Calculated properties

- ordered Mg0.25Cd0.5Zn0.25S (P3m1), -3.6% [11-20] uniaxial strain, lateral dimensions fixed: PET-MAD-S 1.6 (machine-learned potential) E_strain 8.717 meV atom⁻¹, longitudinal stress in uniaxial tension (+) or compression (−) -3.364 GPa